When an O atom (bonded to 2 In and 2 Zn; 2.63 Å from the defect) at an O vacancy (charge +2; the missing O was bonded to 3 In and 1 Zn; nearest metals In at 2.1 Å, In at 2.2 Å, Zn at 2.4 Å, In at 2.8 Å and Zn at 3.5 Å) in amorphous indium gallium zinc oxide with an atomic ratio of In:Ga:Zn = 1:1:2 is calculated with DFT (r2SCAN) (remark: such values missed their lab check; a learned potential made the glass; includes a lasting rearrangement of the glass), the C_Q (e²qQ/h) of ¹⁷O is -3.34 MHz and the η (EFG) is 0.57.

When gaseous La(OMe) (name: methoxolanthanum) is calculated with ωB97M-V//ωB97X-D3(BJ), the ground-state 2S + 1 value is 1.